DFT results

| Formula | Space group | System | Functional | Remark | Vacuum work function [eV] |
|---|---|---|---|---|---|
| RbMnSe2(100) surface | I-4m2, No. 119 | 7.9 Å film | r2SCAN | - | 4.57 |
| BaCuBiAs(100) surface | P4/nmm, No. 129 | 6.5 Å film | vdW-DF2 | - | 3.92 |
| Ta2Ru5As(100) surface | Pbam, No. 55 | 10.8 Å film | r²SCAN+D3(BJ)-ATM | - | 4.21 |
| Ba2GaAsP(100) surface | Pmmn, No. 59 | 6.4 Å film | r2SCAN | - | 3.16 |
| Fe5Rh | C2/m | (100) surface, 4.3 Å film | r²SCAN+rVV10 | - | 3.69 |
| CaMgCu(010) surface | P2_1/c, No. 14 | 8.5 Å film | HSE06 | - | 3.13 |
| Pd2Au(001) surface | C2/c, No. 15 | 11.6 Å film | r2SCAN | - | 5.39 |
| Y3Au2Zn3(110) surface | Cmcm, No. 63 | 8.1 Å film | r2SCAN | - | 3.47 |
| B1 YSe(001) surface | - | 11.4 Å film | r2SCAN | - | 2.81 |
| Fe5Pt4Pd | P4/mmm | (110) surface, 5.7 Å film | HSE06 | - | 4.73 |
| Y6Al2N(111) surface | Fm-3m, No. 225 | 16.4 Å film | HSE06 | - | 3.54 |
| ScHfCuGa(110) surface | F-43m, No. 216 | 9.2 Å film | vdW-DF | - | 3.63 |
| Ti3AsSe3(10-10) surface | P6_3/m, No. 176 | 8.5 Å film | r2SCAN | - | 4.48 |
| ordered WSe0.5Te1.5 | - | neutral Te on the Se site (TeSe) in a sheet, 36-atom cell | PBEsol | doubtful | 4.29 |
| TiMoAl2(010) surface | Imm2, No. 44 | 8.4 Å film | PBEsol | - | 4.41 |
| IrNi3 | P4/mmm | (110) surface, 11.0 Å film | LDA | - | 5.48 |